Calculated properties

1. adatom of hydrogen on the NiSi2(111) surface terminated by silicon atoms, 2.0 H atoms/nm², most stable site: BEEF-vdW on rescaled rev-vdW-DF2 geometries (remark: the same calculation in rev-vdW-DF2 missed its lab check on pure metals) adsorption energy (H taken from gaseous ½ H2, negative if exothermic) -0.26 eV
2. atomic N on the Si-terminated TaSi2(10-12) surface, 1.0 N atoms/nm², most stable site: r2SCAN+rVV10 on rescaled rev-vdW-DF2 geometries (remark: the same calculation in rev-vdW-DF2 missed its lab check on pure metals) adsorption energy (N taken from gaseous NH3 minus 3/2 H2, negative if exothermic) -0.44 eV
3. AlMe2Cl adsorbed on hydroxylated monoclinic HfO2(-111), with 2.3 terminal OH and 2.3 bridging OH per nm², coverage 0.76 per nm², intact: HSE06-D3//r2SCAN+rVV10 (remark: not checked against measurements) adsorption energy (against half a free [AlMe2Cl]2 molecule) -1.89 eV
4. AlCl3 adsorbed on β-Si3N4(0001) with 6.0 Cl and 6.0 NH per nm², coverage 0.67 per nm², intact: HSE06-D3//r2SCAN+rVV10 (remark: not checked against measurements) adsorption energy (against half a free Al2Cl6 molecule) 0.10 eV
5. AlMe2Cl adsorbed on a free monolayer of WS2, coverage 0.72 per nm², intact: ωB97M-V//r2SCAN+rVV10 (remark: not checked against measurements) adsorption energy (against half a free [AlMe2Cl]2 molecule) 0.06 eV
6. AlCl3 adsorbed on amorphous Al2O3 with 7.2 F per nm², coverage 0.90 per nm², intact: ωB97M-V//r2SCAN+rVV10 (remark: not checked against measurements; one small patch, and a learned potential made the glass; the surface is metastable, as it has a lower form; a bond of the surface opens) adsorption energy (against half a free Al2Cl6 molecule) -1.28 eV
7. one H2O molecule on free-standing graphene with a six-atom hole (one ring) whose 6 rim atoms are replaced by O: rev-vdW-DF2 on r2SCAN+rVV10 geometries (remark: r2SCAN+rVV10 missed its lab check on the few such cases measured) adsorption energy (in its physisorption well, negative if bound) -0.280 eV
8. atomic B on the Si-terminated C54-TiSi2(111) surface, axes a < b < c, 1.5 B atoms/nm², most stable site: r2SCAN+rVV10 on rescaled rev-vdW-DF2 geometries (remark: the same calculation in rev-vdW-DF2 missed its lab check on pure metals; the clean surface is partly reconstructed) adsorption energy (B taken from gaseous BH3 minus 3/2 H2, negative if exothermic) -0.61 eV